Crystal  System  Functional  Remark  Theoretical mean energy of the majority-spin Ta d level in the gap above the valence band edge [eV]  Theoretical Ed,min − EV for the majority-spin Ta d level in the gap [eV]  Theoretical top of the spin-majority Ta d states within the gap relative to the valence band maximum [eV]  Occupation of the Ta d level in the gap, majority spin [%]  Ta weight of the majority-spin Ta d level in the band gap [%]
HfS2:Ta (space group P-3m1) with Ta substituting 2.08% of Hf, [Ta_Hf] = 3.1×10²⁰ cm⁻³  bulk layered compound, periodic impurities in the neutral charge state, lattice vectors from r2SCAN+rVV10 before doping, SOC off  r²SCAN on r²SCAN+rVV10 geometries  not checked against measurements; its carriers are neither clearly free nor bound  1.38  1.18  1.47  27  41